First-principles data

RPBE on r2SCAN geometries gives Fe diffusion via vacancies in MoC (molybdenum carbide) (P-6m2) (Mo-substitutional, in a pair with V_Mo, rich limits at Δμi = 0 or zero vacancy formation energy, whichever is reached first, without other compounds) (remark: the same calculation in r2SCAN missed its lab check; diffusion in real samples may be far faster) an activation energy of diffusion with equilibrium vacancies (Mo-rich) of 8.37 eV and an activation energy of diffusion with equilibrium vacancies (C-rich) of 8.01 eV. binary-encounter-Bethe (BEB) theory on G0W0 levels//ωB97X-D3(BJ) gives gaseous LuO (name: lutetium monoxide) (remark: not checked against measurements) a peak total electron-impact ionization cross section of 7.34 Å² and an electron energy at the peak of the ionization cross section of 81 eV. hybrid DFT (HSE06) predicts that an O vacancy near the interface of orthorhombic Hf0.5Zr0.5O2(100) on amorphous SiO2 (1.8 Å into the orthorhombic Hf0.5Zr0.5O2 from interface 1) (remark: one site in one model; the defect moves or rebonds away from this site; this method missed its lab check) has a transition level above valence band of orthorhombic Hf0.5Zr0.5O2 (+2/0) of 4.95 eV. RPBE ΔSCF on r2SCAN+rVV10 geometries predicts that a Cl atom (in CH3Cl2Si; bonded to Si, and to Ti of the surface; one of 2 alike) of reacted SiMeCl3 (split into CH3Cl2Si (on Si and Ti) and Cl (on Ti)) on clean (001) face of TiSi2 in the C54 structure (surface concentration Γ = 0.64 nm⁻²) (remark: not checked against measurements; the thin slab distorts; the surface is metastable, as it has a lower form; other products may be lower) has a core-level Cl 2p3/2 binding-energy shift (relative to Cl bonded to Si in gaseous SiMeCl3, after adding the adsorbate-free surface's work function) of -2.42 eV. DFT (r2SCAN) gives a pair made of an Al dopant on a Si site and an O interstitial in 4H-SiC (P63mc) (4H polytype, charge +1, on the Si site with 4 C at 1.88 to 1.89 Å and the C site with 4 Si at 1.88 to 1.90 Å, atom: C with 1 O at 1.34 Å and 2 Si at 1.84 Å, 1.3 Å from the defect) a Bader charge of C (ground state) of -0.58 e. harmonic transition-state theory on optB88-vdW//rev-vdW-DF2 predicts that the reaction IrCp(CO)2* → Ir(cyclo[CCHCHCHCH])(CO)2* + H* on Ir(111) precovered with 5.0 O per nm² (supercell area of 1.61 nm²) (remark: the same calculation in rev-vdW-DF2 missed its lab check on clean surfaces' barriers; may be too fast, as any rise to the separated fragments isn't counted) has a log10 of the reaction probability per collision from the gas (300 °C, if the layer doesn't block it) of 0.0. r2SCAN+rVV10 gives the band of the rock of CH3 bonded to C (mixed with the twist of CH2 bonded to C and Zn; wag of CH2 bonded to C and Zn; the 4th highest in wavenumber of 4 such; 2 modes per cell) at the reacting site after the step ZnEt2 → ZnEt* + Et* on clean Ru(0001) surface (1.0 nm² surface cell) (remark: the product may have lower forms) a share of the named motion in the band of 51 %. DFT (r2SCAN) gives an In atom (bonded to 6 O; 3.55 Å from the defect) at interstitial H (charge -1; as H on metal; nearest metals Zn at 1.6 Å, In at 1.9 Å, Ga at 3.4 Å, Zn at 3.5 Å and Zn at 3.5 Å) in a-InGaZnO (In:Ga:Zn = 2:1:2) (remark: not checked against measurements; a learned potential made the glass; usually not the lowest form at this charge; without the cell's charged background, about 0.2 eV higher per unit of positive charge; with the core hole its sign may differ) an initial-state In 1s binding-energy shift (relative to its element's mean in the defect-free film) of -0.30 eV and an initial-state In 1s binding-energy shift (relative to the same atom without the defect) of -0.58 eV. DFT (PBEsol) predicts that Co (P63/mmc) (under (11-22)[11-2-3] shear, all other stress components relaxed) has a strain energy (at 12.2% shear strain) of 57.3 meV/atom and a strain energy (at 14% shear strain) of 69.3 meV/atom. r2SCAN+rVV10 predicts that the removal of one surface atom as CH2(g) on diamond(111), with one H on each top C atom, after adsorbing 4.6 H per nm² (0.88 nm² cell) (remark: not checked against measurements; a rebuilt layer, which a real surface needn't reach; an upper bound) has a removal energy (at the easiest site found, with any ligands taken from the surface) of 5.70 eV. hybrid DFT (HSE06) gives substitutional In on an Hf site near the amorphous HfO2/amorphous InGaZnO4 interface (z = 2.1 Å into a-HfO2 (z = 0 at interface 1), bonding neighbors: 7 O) (remark: one site in one model; involves a charge at which the stack's own anions bond to each other; this method missed its lab check; includes rebonding) a mass-weighted displacement ΔQ between the charge states (+1/-1) of 12.2 amu^½ Å. HISS gives interstitial H near the interface of nitrided SiO2 on Si(110) (9.4 Å deep in the Si from interface 1, bonds to 2 Si at charge +1 vs. 1 Si at charge -1) (remark: one site in one model; a metastable level in HSE06; the same calculation in HSE06 missed its lab check) a transition level above valence band of Si (+1/0) of 1.18 eV. optB88-vdW//rev-vdW-DF2 predicts that SiHCl3* on CsCl-structured RuSi(110), Ru/Si-terminated, precovered with 14.4 Si nm⁻² (supercell area of 0.97 nm²) (remark: the same calculation in rev-vdW-DF2 missed its lab check on clean surfaces; an adsorbed state may be short-lived; it may split as it lands; it binds differently on the clean surface) has a change in adsorption energy from the clean surface (positive if weaker) of -0.10 eV. transition-state theory with Eckart tunneling on ωB97M-V//ωB97X-D3(BJ) predicts that the gas-phase protolysis NbH3Cp2 + N2H4 → NbH3(NH2NH)Cp + CpH (remark: this method missed its lab check on rates) has a log10 of the rate constant in cm³ molecule⁻¹ s⁻¹ (100 °C, high-pressure limit) of -33.5, a log10 of the rate constant in cm³ molecule⁻¹ s⁻¹ (200 °C, high-pressure limit) of -29.5, a log10 of the rate constant in cm³ molecule⁻¹ s⁻¹ (300 °C, high-pressure limit) of -26.9 and a log10 of the rate constant in cm³ molecule⁻¹ s⁻¹ (400 °C, high-pressure limit) of -24.9. DFT (r2SCAN) gives a pair made of a N dopant on an O site and an Y dopant on a Zr site in monoclinic ZrO2 (lowest-energy structure taken separately for each charge) (remark: its two charges lie on unlike sites or axes; not checked against measurements) a transition level above valence band (+3/+1) of 0.89 eV, a pressure coefficient of the transition level's height above the valence band (+3/+1) of -11 meV/GPa and a pressure coefficient of the transition level's depth below the conduction band (+3/+1) of 12 meV/GPa. hybrid DFT (HSE06) gives a pair made of a F dopant on an O site and a Hf dopant on an Al site in θ-Al2O3 (C2/m) (charge -1, spin 1/2, on the O site with 3 Al at a mean 1.83 Å and the Al site with 6 O at a mean 1.93 Å, about C1 symmetry, nucleus: Al with 6 O at 1.85 to 1.98 Å, 3.15 Å from the atom with the most spin) (remark: the isotropic part lacks core polarization) a principal ²⁷Al hyperfine value (smallest in size) of 28.6 MHz, a principal ²⁷Al hyperfine value (middle in size) of 28.8 MHz and a principal ²⁷Al hyperfine value (largest in size) of 32.0 MHz. PBE0-D3(BJ)/SMD//B3LYP-D4 gives scission of the Hf–O linkage in Hf(OH)3–OZr(OH)3 (cluster representing doped or mixed HfO2) by H2O2 in water, with no O–O cleavage of the etchant (with 3 extra explicit water molecules and 1 M etchant, route where the new group first attaches to the metal) (remark: this method missed its lab check; the change with temperature is unreliable; the metal has fewer neighbors than in many solids, so may react far more easily than its film; the metal may hold too few waters; ωB97M-V's barriers on metals are below measured ones; forms with a further bridge, which can be much lower, were left out) a log10 of the Eyring rate per bond in s⁻¹ (80 °C, 1 mol/L of etchant) of 5.7. DFT (PBEsol) predicts that rock-salt SrO with 4 Ba for Sr in 16 formula units (one quasi-random cell, stress-free, space group P1) (remark: not checked against measurements) has a lowest zone-center optical phonon (32-atom cell, no LO-TO splitting) of 75 cm-1 and a highest zone-center optical phonon (32-atom cell, no LO-TO splitting) of 427 cm-1. optB88-vdW//rev-vdW-DF2 gives the dissociation of adsorbed SiFI3 into adsorbed SiFI2 and adsorbed I on the Si-terminated (021) surface of ZrSi2 (c < a < b setting) (remark: not checked against measurements) a reaction energy (each species adsorbed separately) of -1.62 eV. r2SCAN ΔSCF on HSE06 geometries gives an O atom (bonded to 3 Al at 1.76 to 1.91 Å; 2.7 Å from the defect's centre; 4.2 Å into the amorphous Al2O3 from the interface) at an O vacancy with added F (charge +1; 1.8 Å into the amorphous Al2O3 from the interface) in a stack of amorphous Al2O3 film on amorphous In3GaZn2O8 (remark: atoms' shifts narrowly missed their lab check; one small model of the interface; includes a wider rearrangement of the stack) a core-level O 1s binding-energy shift (relative to the mean line inside the amorphous Al2O3 without the defect) of 0.67 eV. r2SCAN+rVV10 on rev-vdW-DF2 geometries gives an ordered monolayer of the phosphonic acid C18H39O3P (R-PO(OH)2 → RPO3* + H2, R = octadecyl) on bare NiAl(110) surface (molecular coverage 3.46 nm⁻², 2 per periodic cell) (remark: not checked against measurements) a work function of the uncoated surface of 4.88 eV. DFT (PBEsol) gives an isolated Pd adatom at the B-type step (triangular microfacet) on Zn(0001) (remark: the same calculation in r2SCAN+rVV10 missed its lab check on barriers; the adatom is metastable, as it's lower once it enters or rearranges the surface) a hopping barrier on the upper terrace of 0.216 eV, a hopping barrier along the step's foot of 0.176 eV, a barrier for descending the step by a hop, from its upper edge of 0.472 eV, a Ehrlich-Schwoebel barrier by a hop (descent saddle less terrace saddle) of 0.547 eV, a barrier for descending the step by exchange, from its upper edge of 0.005 eV and a Ehrlich-Schwoebel barrier by exchange (descent saddle less terrace saddle) of 0.080 eV. DFT (r2SCAN) predicts that a Ga atom (bonded to 5 O; 3.28 Å from the defect) at an O vacancy with one H 2.6 Å away (charge -1; as H on metal; the missing O was bonded to 1 Ga and 3 Zn; the metals nearest to the vacant site are Ga at 1.5 Å, Zn at 1.7 Å, Zn at 1.8 Å, Zn at 3.0 Å and Ga at 3.3 Å) in a-InGaZnO (In:Ga:Zn = 1:3:2) (remark: not checked against measurements; a learned potential made the glass; metals trap two of the electrons, and in HSE06 such forms are almost never as stable as charge +1; without the cell's charged background, about 0.2 eV higher per unit of positive charge; with the core hole its sign may differ) has an initial-state Ga 1s binding-energy shift (relative to its element's mean in the defect-free film) of -0.17 eV and an initial-state Ga 1s binding-energy shift (relative to the same atom without the defect) of -0.04 eV. DFT (PBEsol) gives diffusion of the pair of substitutional Si and a vacancy on Ta sites along the (0001) twin boundary in WC-type TaN (remark: not checked against measurements) a migration barrier (along [11-20]) of 3.70 eV and a migration barrier (along [-1100]) of 3.70 eV. r2SCAN on HSE06 geometries predicts that a Cu dopant on a La site in hexagonal La2O3 (charge -1, spin 1/2, about Cs symmetry, nucleus: O with 1 Cu at 2.12 Å and 5 La at 2.63 to 2.94 Å, 2.12 Å from the atom with the most spin) has a quadrupole coupling eQVzz/h of ¹⁷O of -3.92 MHz and a net spin on the atom (in its Voronoi cell) of 0.127 electrons. PBEsol on r2SCAN geometries gives Cr diffusing interstitially in ZrC (zirconium carbide) (Fm-3m) (remark: not checked against measurements) a migration barrier (in all three dimensions) of 1.18 eV and a solution energy at the highest saddle (against bulk Cr) of 7.34 eV. r2SCAN molecular dynamics predicts that one impact of a neutral 50 eV Ar atom on amorphous SiO2 with free OH at a surface density of 1.4 groups/nm² (incident at 55° from the normal, on a line that passes 1.36 Å from O 3.6 Å below the top and 1.60 Å from O 4.2 Å below the top, slab at 0 K, depths below the host's highest atom, negative above it) (remark: the total energy wasn't well conserved; one trajectory, not a mean; a learned potential made the glass) has a kinetic energy of the projectile (at 508.3 fs) of 0.50 eV. B3LYP-D4/C-PCM predicts that TS2 for H3PO4-assisted Si–N hydrolysis of SiF3-NHSi(OH)3 (Si3N4 cluster model) in water (3 further explicit waters, etchant at 1 mol/L, associative path; at this point: H transfer) has a Si-N distance (bond to the leaving group) of 1.779 Å and a magnitude of the imaginary frequency of 570 cm-1. r2SCAN molecular dynamics gives the recoil ejection of OH from the surface of bare m-HfO2(-111) surface with HBr added (0.8 per nm²) (7.527 eV center-of-mass recoil of OH along the outward normal, with its O atom 1.11 Å below the highest atom and 2 O-Hf bonds to the substrate, cell area 1.31 nm², T = 0 K, one trajectory) a kinetic energy of the OH along the normal (at 69.89 fs) of 0.81 eV. r2SCAN on r2SCAN+rVV10 geometries predicts that a Cl atom (in Cl3Hf; bonded to Hf, and to 3 Ta of the surface; one of 2 alike) of the adsorbed product of the step HfCl4 → HfCl3* + Cl* on bare Ta(110) (coverage 0.81 per nm²) (remark: the product may have lower forms) has a Bader charge of Cl (ground state) of -0.78 e, a Bader charge of Cl (with the core hole, counting its charge) of -0.23 e and an adsorbate's gain of Bader electrons with the core hole (which overstates the charge transfer) of 0.61. r2SCAN+rVV10 predicts that the etch step (*Ge)GeCl3 → *GeCl + GeCl2(g) (GeCl2 leaving; once the site has reacted with 2 HCl) on Cl-terminated Si0.5Ge0.5(100)-(2×1) with one Cl per dimer atom (the Ge whose bonds of 2.15 Å and 2.49 Å are severed, initially bonded to Cl (2.15, 2.15, 2.16 Å) and Ge (2.49 Å), simulation cell of 1.22 nm²) (remark: includes the strain of a crowded layer; one random arrangement of the alloy) has a change in the cell's outward dipole (at the transition state, from the surface before the step) of -0.13 e Å and a Hirshfeld charge of the reacting Cl atom (at the transition state) of -0.09 e. LAK on r2SCAN geometries gives an O atom (bonded to 1 In and 3 Zn; 2.68 Å from the defect) at an O vacancy with one H 2.2 Å away (charge -1; as H on metal; the missing O was bonded to 1 Ga and 2 Zn; the metals nearest to the vacant site are In at 1.6 Å, In at 1.8 Å, Ga at 2.5 Å, Zn at 2.6 Å and Zn at 3.2 Å) in a-InGaZnO (In:Ga:Zn = 2:1:3) (remark: such values missed their lab check; a learned potential made the glass; the structure isn't a minimum in HSE06; metals trap two of the electrons, and in HSE06 such forms are almost never as stable as charge +1; includes a lasting rearrangement of the glass; the sign means little, as η is near 1) a quadrupole coupling C_Q of ¹⁷O of 1.98 MHz.